Simulation summary

In2AlBP4 in Cm | PBEsol | mean bond length at the In site for 4-fold coordination: 2.479 Å